monoclinic HfO2, silver replacing hafnium, net spin 0 μB at charge -1 and 1 μB at charge -2 by HISS (remark: such values missed their lab check) => vertical emission energy for radiative capture of an electron by the defect in charge state -1 2.71 eV, Franck-Condon photoionization energy for electron release from charge -2 5.45 eV